We ran r2SCAN on CaSc2Cu3 [P4/mmm] and found that its wavelength of the dip in reflectivity is 450 nm and its R_min at the reflectivity dip is 33 %. When BaSeS [No. 63] is calculated with r2SCAN+rVV10, the effective electron mass in the c direction is 0.44 m₀, the a-axis electron effective mass is 0.84 m₀ and the electron effective mass along [010] is 1.5 m₀. When TbYCr2O8 [F222] is calculated with r2SCAN+U shifted to the HSE06 gap (remark: 4f levels left out), the computed onset energy in excess of the band gap E_g is 0.32 eV, the direct absorption onset at α = 10 μm⁻¹ is 2.35 eV, the 589 nm absorption coefficient due to k-conserving transitions is 0.00 per μm and the ideal solar cell efficiency for a 0.5 μm thick absorber with direct absorption only is 9.3 %. When Ca4AuBiO [No. 107] is calculated with r2SCAN+rVV10, the bulk modulus B_0 is 49 GPa. We ran r2SCAN on ScZrPt2Sn2 [No. 160] and found that its Sc 3d contribution to N(E_F) in states per eV per Sc atom is 0.87, its Zr 4d contribution to N(E_F) in states per eV per Zr atom is 0.83, its Pt 5d contribution to N(E_F) in states per eV per Pt atom is 0.16, its Sn 5s contribution to N(E_F) in states per eV per Sn atom is 0.012 and its Sn 5p contribution to N(E_F) in states per eV per Sn atom is 0.46. We ran r2SCAN on Ru2O5 [No. 15] and found that its bulk modulus B_0 is 170 GPa. We ran r2SCAN on ScAgGa [Imm2] and found that its absorption cross section per unit volume of a small sphere in water from 400 to 700 nm is 19 μm²/μm³ and its absorption cross section per unit volume of a small sphere in water from 700 to 1350 nm is 4.6 μm²/μm³. We ran r2SCAN+rVV10 on C6H4FeN3O4S [No. 2] and found that its m*_DOS (electrons) is 14 m₀, its effective density of states in the conduction band at 300 K is 1.3e+21 cm⁻³, its energy distance to the next-lowest conduction band with the same spin orientation is 0.00 eV, its m_h* is 2.5 m₀, its valence-band density-of-states effective mass is 2.4 m₀ and its N_V (300 K) is 9.4e+19 cm⁻³. When HfCoBC [No. 129] is calculated with r2SCAN, the nearest-neighbour B–C distance is 1.56 Å, the nearest-neighbour Co–B distance is 2.02 Å and the nearest-neighbour Hf–C distance is 2.19 Å. We ran r2SCAN shifted to the HSE06 gap on AlAm3O6 [No. 36] and found that its long-wavelength refractive index is 2.19, its high-frequency relative permittivity is 4.78, its index of refraction n for 589 nm light is 2.36, its static electronic birefringence is 0.042, its birefringence value (Δn) at λ = 589 nm is 0.066 and its reciprocal dispersive power is 5.6. When PrPdP [No. 194] is calculated with r2SCAN, the Pr 5d orbital occupancy per atom is 2.0, the occupied Pr 5d band centre relative to E_F is -3.15 eV, the Pd 4d orbital occupancy per atom is 9.3, the occupied Pd 4d band centre relative to E_F is -3.79 eV, the P 3p orbital occupancy per atom is 3.9 and the occupied P 3p band centre relative to E_F is -3.55 eV. We ran r2SCAN on ScFe2Ge2 [No. 139] and found that its EFG V_zz (Ge) is 4.18 ×10²¹ V/m², its (V_xx − V_yy)/V_zz at the Ge site is 0.00, its Ge quadrupolar coupling constant C_Q (absolute value) is 19.8 MHz and its highest nuclear quadrupole resonance frequency of germanium is 3.30 MHz. We ran r2SCAN on Cu6MgS6 [No. 166] and found that its mean atoms-in-molecules (AIM) basin volume for Cu is 13.0 Å3, its mean atoms-in-molecules (AIM) basin volume for Mg is 5.8 Å3 and its mean atoms-in-molecules (AIM) basin volume for S is 21.8 Å3. We ran r2SCAN on Y3ScP4 [No. 13] and found that its real dielectric function ε_1(633 nm) is 8.2 and its imaginary permittivity ε″ at 633 nm is 11. We ran r2SCAN on V6AuSn [No. 200] and found that its abs(m_spin) on V (SOC) is 1.33 μB. We ran r2SCAN+rVV10 on C10H14B2Cl4N2O4Pt [No. 2] and found that its B quadrupolar coupling constant C_Q (absolute value) is 2.89 MHz and its highest nuclear quadrupole resonance frequency of boron is 1.46 MHz. When Y2SiBr2 [No. 166] is calculated with r2SCAN+rVV10, the m*_DOS (electrons) is 2.7 m₀, the effective density of states in the conduction band at 300 K is 1.1e+20 cm⁻³, the energy offset of the second conduction band from the first is 2.37 eV, the m_h* is 1.0 m₀, the valence-band density-of-states effective mass is 2.4 m₀ and the N_V (300 K) is 9.3e+19 cm⁻³. We ran r2SCAN+U on Rb2Ni(SeO4)2·6H2O [P21/c] and found that its hole effective mass at 4° from the a axis is 3.5 m₀ and its effective mass of holes at 4° to the ab-plane normal is 18 m₀. We ran r2SCAN on scandium monoxide (ScO) [No. 194] and found that its free-carrier plasma energy without interband screening is 4.47 eV, its minimum Drude plasma frequency over polarization directions is 2.94 eV, its ħω of the lowest plasmon is 2.99 eV, its onset of interband transitions is 3.34 eV, its transparency bandwidth above the plasmon resonance is 0.35 eV and its solar absorptance of an opaque sample is 47 %. We ran r2SCAN on Sr2LuOsO6 [No. 14] and found that its magnetic moment per atom is 0.0 Bohr magnetons per atom. We ran r2SCAN on TiCoIrGa [F-43m] (remark: metallic, and in good metals electrons carry most of the heat) and found that its B/G ratio is 2.39, its longitudinal wave speed c_L is 5.39 km s⁻¹, its speed of sound (transverse waves) is 2.80 km s⁻¹, its average acoustic velocity is 3.13 km s⁻¹, its Θ_D is 391 K and its amorphous limit of the lattice thermal conductivity is 1.1 W/mK. When Zr5NbRu6 [No. 71] is calculated with r2SCAN, the enthalpy of formation is -0.6 eV/atom. We ran r2SCAN + SOC on RbSrH2F [P4/mmm] and found that its valence-band spin splitting is 0.00 meV, its k-linear spin-splitting coefficient of the valence band is 0.00 eV Å, its spin-splitting energy ΔE (CB) is 0.00 meV and its SOC-induced spin-splitting parameter α (conduction band) is 0.00 eV Å. When Sr2NiAgP2 [P-6m2] is calculated with r2SCAN, the density of states at the Fermi level is 0.34 per eV per atom.